First-principles data

Pt$_3$CoSi$_4$ in Pm, (001) biaxial strain, ε = +0.5%
functional: DFT (PBEsol)
calculated band gap: 0.00 eV

Ta$_2$AlC$_3$ in Cmcm
functional: DFT (PBEsol)
mean density of states in a window of roughly ±0.4 eV centred on E$_F$: 0.198 states/eV per atom